Formula & Symmetry & Method & Remark & Alloy formation enthalpy from the I-42m parent compounds Hg4SSeTe2 and Zn4SSeTe2 [meV/atom] \\
\hline
Zn2Hg2SSeTe2 & Fmm2 & MS2 & doubtful: it includes the strain energy of another functional's geometry & 14.55 \\